crystal  case  method  remark  core-level C 1s binding-energy shift (relative to C bonded to 3 H and C in gaseous InEt3) [eV]
α-cristobalite SiO₂ (101) with silanol number α_OH = 4.9 nm⁻² (single silanols)  C atom (bonded to 3 H and C; 2.3 Å above the adsorbate-free surface's top heavy atom) of intact adsorbed InEt3, surface coverage 0.61 nm⁻²  PBEsol ΔSCF on r2SCAN+rVV10 geometries  not checked against measurements  -0.31